rev-vdW-DF2//r²SCAN+rVV10 gives the reaction O-H* + O-Ta(NMe2)4* → (O)2Ta(NMe2)3* + HNMe2 (later ligand exchange; following O-H* + Ta(NMe2)5 → O-Ta(NMe2)4* + HNMe2; the grafted Ta is bonded to one O of the surface) on hydroxyl-terminated hexagonal La2O3(0001) with a surface OH density of 10.0 nm⁻² (cell cross-section 1.20 nm² parallel to the surface) (remark: r2SCAN+rVV10 missed its lab check on barriers; the path ends above the lowest product, and the step's own rise may be far lower) a ΔE‡_overall, largest rise from any state to a subsequent one, desorption step included of 0.88 eV.
rev-vdW-DF2 predicts that outward migration of oxygen at Ti(0001) (oxygen at 1.9 atoms/nm², resurfacing from the most favorable site at most 2.15 Å deep to the most favorable surface site) (remark: this method missed its lab check; magnetic, but relaxed without spin) has an overall classical barrier height (ZPE excluded) of 0.90 eV, a ΔE_ZPE (transition state minus initial state) of -0.04 eV and a prefactor of the rate constant at 300 °C of 1.1e+13 s⁻¹.
r²SCAN+rVV10 on rescaled rev-vdW-DF2 geometries gives migration of the O atom deeper into Ru at its (10-11) surface (15.1 oxygen adatoms per square nanometer (10 per cell), all left on the surface but the most weakly bound, which moves from its best buried site no deeper than 2.15 Å to its best site 2.15 to 4.3 Å deep) (remark: not checked against measurements) an overall classical barrier height (ZPE excluded) of 2.43 eV.
rev-vdW-DF2//r²SCAN+rVV10 predicts that the ligand transfer F* + BBr3 → Br* + BFBr2, which hands Br to a top Sc atom (originally bonded to 5 F) on ScF3(100) at its fivefold site (1.62 nm² cell) (remark: r2SCAN+rVV10 missed its lab check on barriers; a higher saddle may lie on the way; a lower path may exist; a more strongly bound state lies off this path; the saddle covers only a later part of the step) has a max_(i<j) (Ej − Ei) along the reaction path, including desorption of 1.12 eV.
RPBE on rescaled rev-vdW-DF2 geometries gives outward migration of hydrogen at Mo(100) (hydrogen at 1.3 atoms/nm², resurfacing from the most favorable site at most 2.15 Å deep to the most favorable surface site) (remark: the same calculation in rev-vdW-DF2 missed its lab check) an overall classical barrier height (ZPE excluded) of 0.13 eV.
rev-vdW-DF2//r²SCAN+rVV10 gives the ligand transfer F* + SiI4 → I* + SiFI3, which hands I to a top Li atom (originally bonded to 5 F) on (100) LiF (simulation cell with a 1.18 nm² cross-section parallel to the surface) (remark: r2SCAN+rVV10 missed its lab check on barriers; the product has a lower form) a max_(i<j) (Ej − Ei) along the reaction path, including desorption of 1.56 eV.
ωB97M-V//r²SCAN+rVV10 gives the ligand transfer F* + SOCl2 → Cl* + SOFCl, which hands Cl to a top Mg atom (originally bonded to 5 F) on (110) MgF2 (simulation cell with a 1.58 nm² cross-section parallel to the surface) (remark: r2SCAN+rVV10 missed its lab check on barriers; a lower path may exist; the product has a lower form) a max_(i<j) (Ej − Ei) along the reaction path, including desorption of 2.11 eV.
r²SCAN+rVV10 on rescaled rev-vdW-DF2 geometries gives penetration of atomic hydrogen into the aluminum-terminated (110) surface of Al3Ti (1.4 H nm⁻², initial state: lowest-energy site ≤ 2.15 Å deep, final state: lowest-energy site 2.15–5 Å deep) (remark: not checked against measurements) an overall classical barrier height (ZPE excluded) of 0.20 eV.
r²SCAN+rVV10 predicts that the reaction O-H* + ZrCp(NMe2)3 → O-Zr(C5H5)(NMe2)2* + HNMe2 (first ligand exchange) on monoclinic HfO2(-111) with hydroxyl coverages of 2.3 OH/nm² (terminal) and 2.3 OH/nm² (bridging) (cell cross-section 1.31 nm² parallel to the surface) (remark: this method missed its lab check on barriers; no saddle was found; the barrier from the intact adsorbed state is unknown; the path ends above the lowest product, and the step's own rise may be far lower) has a ΔE‡_overall, largest rise from any state to a subsequent one, desorption step included of 0.87 eV.
HSE06-D3(BJ)//r²SCAN+rVV10 gives the reaction O-H* + HfCl4 → O-HfCl3* + HCl (first ligand exchange) on hydroxylated β-Ga2O3 substrate, (010) face, OH site density 5.8 nm^-2 (terminal) and 5.8 nm^-2 (bridging) (cell cross-section 1.37 nm² parallel to the surface) (remark: r2SCAN+rVV10 missed its lab check on barriers; a higher saddle may lie on the way; the path ends above the lowest product, and the step's own rise may be far lower) a ΔE‡_overall, largest rise from any state to a subsequent one, desorption step included of 1.81 eV.
rev-vdW-DF2//r²SCAN+rVV10 gives the reaction Sn-O-H* + LaCp3 → Sn-O-La(C5H5)2* + CpH (next cycle's ligand exchange; following O-H* + SnCl4 → O-SnCl3* + HCl and then O-SnCl3* + H2O → O-SnCl2(OH)* + HCl and then O-SnCl2(OH)* + H2O → O-SnCl(OH)2* + HCl and then O-SnCl(OH)2* + H2O → O-Sn(OH)3* + HCl; the grafted Sn is bonded to one O and one OH of the surface) on α-cristobalite SiO2(101) slab with 4.9 single Si–OH groups per square nanometer of surface (calculated in a cell of 1.63 square nanometers) (remark: r2SCAN+rVV10 missed its lab check on barriers; the path ends above the lowest product, and the step's own rise may be far lower; the starting surface has a lower form) an effective activation barrier E_eff (maximum height of any state above any preceding state, desorption included) of 1.23 eV.
RPBE//r²SCAN+rVV10 predicts that the ligand transfer F* + SiHCl(CH3)2 → H* + SiFCl(CH3)2, which hands H to a top Ga atom (originally bonded to 5 F) on GaF3(01-12) at its fivefold site (simulation cell with a 2.01 nm² cross-section parallel to the surface) (remark: r2SCAN+rVV10 missed its lab check on barriers; a lower path may exist; a more strongly bound state lies off this path) has a max_(i<j) (Ej − Ei) along the reaction path, including desorption of 1.42 eV.
rev-vdW-DF2//r²SCAN+rVV10 predicts that the reaction O-AlBr2* + H2O → O-AlBr(OH)* + HBr (co-reactant's ligand exchange; following O-H* + AlBr3 → O-AlBr2* + HBr; the grafted Al is bonded to one O and two OH of the surface) on hydroxylated α-Al2O3(0001), with 15.3 bridging OH per nm² (1.37 nm² cell) (remark: r2SCAN+rVV10 missed its lab check on barriers; a lower path may exist; other bonds change too; the saddle may be that of another motion) has a ΔE‡_overall, largest rise from any state to a subsequent one, desorption step included of 0.89 eV.
rev-vdW-DF2//r²SCAN+rVV10 predicts that the etch step (*Ge)2(*GeI)GeI + Br(g) → (*Ge)2GeIBr + *GeI• (Br• breaking the Ge-Ge dimer bond) on (2×1)-reconstructed Ge(100) carrying one I on every dimer atom (simulation cell with a 1.28 nm² cross-section parallel to the surface) (remark: r2SCAN+rVV10 missed its lab check on barriers; a ligand bridges two atoms, which the equation doesn't show; its electronic state is in doubt; semilocal DFT tends to lower or remove radicals' barriers; the etchant has already bound at the start; the saddle may be that of another motion) has an overall energy barrier (largest energy rise from any state to any later state) of 0.36 eV.
HSE06-D3(BJ)//r²SCAN+rVV10 predicts that the etch step (*N)(*O)2Si(NH2) + HF(g) + H2O(g) → (*N)(*O)SiF(NH2) + *OH + H2O(g) (HF breaking the Si-O back bond, with H2O as the proton's relay) on amorphous Si2N2O with 1.7 NH2, 3.4 OH and 3.4 NH per nm² (at the Si that starts bonded to O at 1.63, O at 1.64, N at 1.71 and N at 1.72 Å, whose 1.63 Å bond breaks, 1.18 nm² cell) (remark: r2SCAN+rVV10 missed its lab check on barriers; a better way to the gas may need less; a higher saddle may lie on the way; a lower path may exist; its edge-sharing tetrahedra may be unusually reactive; one patch of a glass that a learned potential made; one site of one small amorphous model; the surface is metastable, as it has a lower form) has a ΔE_overall (maximum of later-state minus earlier-state energy, incl. desorption) of 1.39 eV.
HSE06-D3(BJ)//r²SCAN+rVV10 gives the ligand transfer F* + Hhfac → hfac* + HF, which hands hfac to the added Al atom (originally bonded to 5 F) on α-AlF3 (01-12) surface with one additional AlF3 unit on it (simulation cell with a 1.92 nm² cross-section parallel to the surface) (remark: r2SCAN+rVV10 missed its lab check on barriers; a higher saddle may lie on the way; a lower path may exist; the barrier may be largely the molecule's release from another site; the product has a lower form) a max_(i<j) (Ej − Ei) along the reaction path, including desorption of 2.34 eV.
r²SCAN+rVV10 on rescaled rev-vdW-DF2 geometries gives near-surface diffusion of H away from the bulk in Si/Ti-terminated Ti5Si3(0001) (weakest-bound of 5 H adatoms per supercell (10.4 atoms/nm²), from its preferred site 2.15 to 4.3 Å below the surface to its preferred subsurface site in the top 2.15 Å, others still adsorbed) (remark: not checked against measurements; the slab may have a lower magnetic state) an overall classical barrier height (ZPE excluded) of 0.40 eV.
BEEF-vdW on rescaled rev-vdW-DF2 geometries gives outdiffusion of sulfur at the IrSi(011) surface with Si termination (lattice setting b < a < c, 1.3 × 10¹⁴ S atoms/cm², initial state the most stable site at depth ≤ 2.15 Å, final state the most stable surface site) (remark: not checked against measurements; metastable, as a structure with a displaced host atom lies over 1 eV lower; a whole plane shifted sideways, so it may depend on the slab's size; a lower route may have been missed; the saddle leads to a state with a displaced host atom) an overall classical barrier height (ZPE excluded) of 0.40 eV.
HSE06-D3(BJ)//r²SCAN+rVV10 predicts that the ligand transfer F* + TiCl4 → Cl* + TiFCl3, which hands Cl to a top Y atom (originally bonded to 8 F) on (010) YF3 (simulation cell with a 1.66 nm² cross-section parallel to the surface) (remark: r2SCAN+rVV10 missed its lab check on barriers; a higher saddle may lie on the way; a lower path may exist; a more strongly bound state lies off this path; the saddle may be that of another motion) has a max_(i<j) (Ej − Ei) along the reaction path, including desorption of 1.09 eV.
BEEF-vdW on rescaled rev-vdW-DF2 geometries predicts that outward diffusion of O at the stepped Ir(211) surface (the most weakly bound atom of an adsorbed layer of 15.1 O atoms/nm² (11 per cell), with the others left on the surface, from its most stable site 2.15 to 4.3 Å deep to that up to 2.15 Å deep) (remark: not checked against measurements) has an overall classical barrier height (ZPE excluded) of 1.57 eV.
r²SCAN+rVV10 gives the etch step *ZrF4 + *O + HF(g) + HF(g) → *ZrF4-F + *O-H + HF(g) (HF splitting its H-F bond over ZrF4 and O, with a second HF as the proton's relay) on monoclinic ZrO2(-111) fluorinated to 18.0 F nm⁻² (before the step the site Zr has bonds of 1.97, 1.99 and 2.24 (to O) and 2.02, 2.07, 2.16 and 2.36 Å (to F), 1.33 nm² slab cell) (remark: not checked against measurements; a better way to the gas may need less; the surface is metastable, as it has a lower form) a ΔE_overall (maximum of later-state minus earlier-state energy, incl. desorption) of 1.69 eV.
RPBE on rescaled rev-vdW-DF2 geometries predicts that penetration of atomic phosphorus into the aluminum-terminated (100) surface of RuAl (P coverage 1.4 nm⁻², inward, lowest-energy surface site → lowest-energy site at 2.15–4.3 Å depth) (remark: not checked against measurements; the saddle leads to a state with a displaced host atom) has an overall classical barrier height (ZPE excluded) of 4.02 eV.
r²SCAN+rVV10 predicts that the reaction SnH3* + H* → SnH2* + H2(g) (elimination from an adsorbed fragment; the group's H leaves with the other site's H) at two bonded surface atoms (Si-SnH3 and Si-H) on otherwise H-terminated Si(110) (calculated in a cell of 1.25 square nanometers) (remark: not checked against measurements; the path ends above the lowest product, and the step's own rise may be far lower; the path's product lies well above the lowest) has an effective activation barrier E_eff (maximum height of any state above any preceding state, desorption included) of 1.98 eV.
ωB97M-V//r²SCAN+rVV10 predicts that the ligand transfer F* + SiI4 → I* + SiFI3, which hands I to a top Hf atom (originally bonded to 6 F) on (100) HfF4 (simulation cell with a 1.52 nm² cross-section parallel to the surface) (remark: r2SCAN+rVV10 missed its lab check on barriers; the product has a lower form) has a max_(i<j) (Ej − Ei) along the reaction path, including desorption of 0.97 eV.
RPBE//r²SCAN+rVV10 predicts that the reaction N-H* + Al(OiPr)3 → N-Al(OiPr)2* + iPrOH (first ligand exchange) on β-Si3N4(0001) slab with 6.0 NH2 and 6.0 NH surface sites per nm² (calculated in a cell of 1.50 square nanometers) (remark: r2SCAN+rVV10 missed its lab check on barriers; the path ends above the lowest product, and the step's own rise may be far lower) has an effective activation barrier E_eff (maximum height of any state above any preceding state, desorption included) of 1.17 eV.
r²SCAN+rVV10 on rescaled rev-vdW-DF2 geometries gives penetration of atomic nitrogen into the aluminum-terminated (100) surface of NiAl (N coverage 1.5 atoms/nm², from the most stable surface site to the most stable subsurface site up to 2.15 Å deep) (remark: not checked against measurements) an overall classical barrier height (ZPE excluded) of 2.63 eV.
rev-vdW-DF2//r²SCAN+rVV10 predicts that the etch step *Sn + *OH + HBr(g) → *Sn-Br + H2O(g) (HBr turning OH into H2O; once the site has reacted with 1 HBr) on clean rutile-type SnO2(110) (computational cell spanning 1.29 nm² in the surface plane) (remark: not checked against measurements; a better way to the gas may need less; no saddle was found; sensitive to the slab's thickness) has a ΔE_overall (maximum of later-state minus earlier-state energy, incl. desorption) of 1.96 eV.
HSE06-D3(BJ)//r²SCAN+rVV10 predicts that the ligand transfer F* + SiHCl(CH3)2 → Cl* + SiHF(CH3)2, which hands Cl to a top Zr atom (originally bonded to 6 F) on β-ZrF4 (100) surface (simulation cell with a 1.54 nm² cross-section parallel to the surface) (remark: r2SCAN+rVV10 missed its lab check on barriers; a more strongly bound state lies off this path) has a max_(i<j) (Ej − Ei) along the reaction path, including desorption of 0.88 eV.
rev-vdW-DF2 gives outward N diffusion at the (0001) surface of ferromagnetic Co (2 N* per cell, areal density 4.2 nm⁻², weakest-binding N emerging from its minimum-energy site ≤ 2.15 Å deep to its minimum-energy surface site, other N* staying adsorbed) (remark: not checked against measurements; a lower route may have been missed) an overall classical barrier height (ZPE excluded) of 0.61 eV, a ΔE_ZPE (transition state minus initial state) of -0.01 eV and a prefactor of the rate constant at 300 °C of 7.1e+12 s⁻¹.
RPBE//r²SCAN+rVV10 gives the ligand transfer F* + SiCl2(CH3)2 → Cl* + SiFCl(CH3)2, which hands Cl to a top In atom (originally bonded to 3 O and 3 F) on fluorinated In2O3(111) surface of the bixbyite phase at a F coverage of 3.4 nm⁻² (simulation cell with a 1.78 nm² cross-section parallel to the surface) (remark: r2SCAN+rVV10 missed its lab check on barriers; a more strongly bound state lies off this path; the reagent may bind far more strongly at the surface's O) a max_(i<j) (Ej − Ei) along the reaction path, including desorption of 1.69 eV.
RPBE//r²SCAN+rVV10 gives the ligand transfer Cl* + HI → I* + HCl, which hands I to a top Cu atom (originally bonded to 3 Cl) on (110) CuCl (simulation cell with a 1.60 nm² cross-section parallel to the surface) (remark: r2SCAN+rVV10 missed its lab check on barriers; a lower path may exist; includes a rearrangement after desorption; the whole slab distorted, so it may not be the real surface) a max_(i<j) (Ej − Ei) along the reaction path, including desorption of 0.35 eV.
r²SCAN+rVV10 on rescaled rev-vdW-DF2 geometries predicts that outward diffusion of N at the Si-terminated C49-TiSi2(021) surface (axes a < c < b, 1.2 N atoms/nm², from its most stable site 2.37 to 4.73 Å deep to that up to 2.37 Å deep) (remark: not checked against measurements; the real surface would probably be partly covered by its own adatoms) has an overall classical barrier height (ZPE excluded) of 1.13 eV.